DFT results

At the PBEsol level, orthorhombic ErRu₃Si₂ (#74) (compare: mixture) (remark: 4f moments left out) shows a highest PBEsol on-site magnetic moment of 0.00 Bohr magnetons.